DFT results

Calculations on titanium oxydichloride (TiOCl₂) [Immm] with r2SCAN+D4 yield a theoretical Kane energy at the minimum direct band gap of 0.07 eV.
Calculations on SbTeTh [P4/nmm] with r2SCAN, from the optical spectrum yield a Drude plasma frequency of 4.29 eV.
With DFT (r2SCAN), we obtain for ScCuSn [F-43m] a B_0 of 94 GPa.
With Boltzmann equation in PET-MAD (on a structure that the potential relaxed and DFT didn't), we obtain for ordered K₀.₂₅Na₀.₇₅S [P6̄m2] (temperature: 300) a Tr(κ_L)/3 at 300 K (BTE, ML interatomic potential) of 1.30 W/m·K, a phonon thermal conductivity in the direction of highest conductivity at 300 K from Boltzmann transport calculations with an ML potential of 1.50 W/m·K, a lattice thermal conductivity along the least conductive direction at 300 K (BTE, machine-learned potential) of 0.90 W/m·K, a ratio of maximum to minimum directional lattice thermal conductivity at 300 K from the Boltzmann transport equation with a machine learning interatomic potential of 1.62, an isotopically pure mean κ_L at 300 K (MLIP, BTE) of 1.30 W/m·K and a mean relative phonon linewidth at 300 K (BTE, machine-learning potential) of 5.4 %.
Calculations on BrCs₂F₄In [P4/mmm] with r2SCAN+rVV10 yield a magnetization M of 0.00 μB per atom.
With DFT (r2SCAN), we obtain for As₂Ga₂Si [Imm2] a cell volume per atom of 22.2 Å³/atom.
As measured, AgBiS2 (phase not stated) has a band gap of 0.9 eV (reflectivity). Calculations on silver bismuth disulfide (AgBiS₂) [C2/m] with hybrid DFT (HSE06) yield a theoretical E_g of 1.36 eV.
With hybrid DFT (HSE06), we obtain for ordered Ga₀.₅Al₀.₅Br₂ [I4̄2m] a theoretical E_g^dir of 4.49 eV.
Calculations on LaOPZn [R3̄m] with DFT (r2SCAN) yield a D_calc of 5.64 g/cc, a decomposition energy (negative if stable) of -110 meV per atom and a cohesion energy of 5.00 eV per atom.
Calculations on AsCsZn [P6₃/mmc] with r2SCAN+rVV10 yield a D_calc of 5.03 g/cc, a decomposition energy (negative if stable) of -74 meV per atom and a cohesion energy of 2.41 eV per atom.
When PdH (Fm-3m) is measured, the cohesive energy is 3.29 eV per atom. Calculations on beta-palladium hydride with DFT (r2SCAN) yield a D_calc of 10.34 g/cc, a decomposition energy (negative if stable) of 30 meV per atom, a cohesion energy of 3.28 eV per atom and an electronic density of states at the Fermi level N(E_F) of 0.22 per eV per atom.
With DFT (r2SCAN), we obtain for Al₂IrLi [Fm3̄m] a square root of the Fermi-surface average of v_F² of 8.65 10⁵ m/s.
With DFT (PBEsol), we obtain for BaSb₄Te₃ [P4/mmm] (wavelength: 633, thickness: 10) a minimum plasma energy over polarizations of 7.13 eV, an ω_p,mid/ω_p,max (principal values) of 1, a photon-energy span of the optically clear window above the lowest-lying plasmon mode of 0.00 eV, an optical reflectance for 633 nm light of 90 %, a plasmonic figure of merit −ε′/ε″ at 633 nm of 3.27 and a CIE 1976 lightness (L*) of 95.
Calculations on Li2NiGa [F-43m] with DFT (r2SCAN) yield a magnetization M of 0.00 μB per atom.
Experimentally, K0.5Na0.5NbO3 (alloy, monoclinic perovskite) has a density of 4.54 g/cm³ (ceramic, X-ray density, X-ray diffraction). Calculations on KNN (KNaNb₂O₆) [R3] with r2SCAN+rVV10 yield a D_calc of 4.55 g/cc, a decomposition energy (negative if stable) of 16 meV per atom and a cohesion energy of 6.06 eV per atom.
With DFT (r2SCAN), we obtain for Cs2W2O7 [C2/c] a cell volume per atom of 22.2 Å³/atom.
Calculations on AuH₃Mg₃Pd₂ [Pmmm] with DFT (r2SCAN) yield a decomposition energy (negative if stable) of 38 meV per atom and an electronic density of states at the Fermi level N(E_F) of 0.19 per eV per atom.
With PBEsol, quasi-harmonic to first order, we obtain for BaSi₈ [R3̄m] an average linear thermal expansion coefficient at 300 K (PBEsol) of 4.1 10⁻⁶/K, an average linear thermal expansion coefficient from 300 to 1000 K calculated with PBEsol of 4.9 10⁻⁶/K, a GGA-PBEsol mean Grüneisen coefficient at 300 K of 0.57 and a (∂P/∂T)_V at 300 K from PBEsol of 0.91 MPa/K.
Calculations on AgBi₂Na₄Pb [Pm] with r2SCAN+rVV10 yield a cell volume per atom of 28.8 Å³/atom.
Calculations on In₃Sr [Pm3̄m] with DFT (r2SCAN) yield a smallest principal value of the plasma frequency tensor of 6.90 eV, a maximum directional plasma frequency ω_p,max of 6.90 eV, a square root of the Fermi-surface average of v_F² of 10.44 10⁵ m/s, a ρλ of 11.0 10⁻¹⁶ Ω m², a best-axis ρλ product of 11.0 10⁻¹⁶ Ω m² and a ρ × λ (worst-case axis) of 11.0 10⁻¹⁶ Ω m².
With DFT (r2SCAN), we obtain for Tl4SnTe2Se [I4cm] a D_calc of 8.09 g/cc, a decomposition energy (negative if stable) of 23 meV per atom and a cohesion energy of 2.69 eV per atom.
With DFT (PBEsol), we obtain for TiB [Cmcm] a thermal pressure coefficient at 300 K (PBEsol) of 3.69 MPa/K.
Calculations on F₁₂HIr₂Na₅ [P1̄] with DFT (r2SCAN) yield an ω_max(Γ) without LO-TO splitting of 1324 cm-1, a position of the strongest IR band of 1259 cm-1, an IR intensity ratio I_max/ΣI of 30 %, an integrated molar absorption coefficient of the strongest IR line of 2825 km/mol per formula unit and a total IR intensity per unit volume of 36.05 km/mol per Å³.
With DFT (r2SCAN), we obtain for K2NiF4-type calcium orthogermanate [I4/mmm] an electron effective mass m* of 0.46 m_e.
With r2SCAN+rVV10, we obtain for CsCu₄S₃ [P4/mmm] a D_calc of 5.44 g/cc, a decomposition energy (negative if stable) of 3 meV per atom, a cohesion energy of 3.86 eV per atom and an electronic density of states at the Fermi level N(E_F) of 0.49 per eV per atom.
Calculations on Li2Mg2TeO6 [C2/m] with r2SCAN, of the electrons alone yield an index of refraction of 1.736 and a refractive index anisotropy (Δn) of 0.116.
Calculations on Pd₂S₃Tl [P3̄m1] with r2SCAN, of the electrons alone, at long wavelengths yield an index of refraction of 4.010 and a refractive index anisotropy (Δn) of 0.263.
Calculations on NaLiS [P63/mmc] with DFT (r2SCAN) yield a r2SCAN-calculated ε_inf of 3.68.
With r2SCAN+rVV10, we obtain for Al₄As₄CaSr [P3̄m1] an enthalpy of formation of -0.82 eV per atom.
With DFT (r2SCAN), we obtain for KNb₂O₅ [Cmmm] a D_calc of 5.07 g/cc, a decomposition energy (negative if stable) of 27 meV per atom, a cohesion energy of 6.25 eV per atom and an electronic density of states at the Fermi level N(E_F) of 0.20 per eV per atom.
With r2SCAN+rVV10, we obtain for portlandite slaked lime a theoretical E_g of 4.91 eV.
Calculations on AsInPd₅ [P4/mmm] (wavelength: 633, thickness: 10) with DFT (r2SCAN) yield a chroma in the L*a*b* color space of 6, a solar absorptance of a flat surface of 36 %, a daylight transmittance at a film thickness of 10 nm of 20 %, an energy width of the hyperbolic regime of 0.00 eV and a 633 nm reflectivity contrast between light polarizations of 4 points.